PBE0-D3(BJ) run on gas-phase reaction PbF4 → PbF3 + F finished: reactant Pb-F distance to the leaving group = 1.972 angstrom, total Wiberg-Mayer bond index to the leaving ligand = 0.66, k_rel (relaxed force constant) of the bond undergoing dissociation = 367 N/m, total Bader charge of the departing ligand in the reactant complex = -0.60 e, electronic bond dissociation energy without fragment relaxation = 298 kJ/mol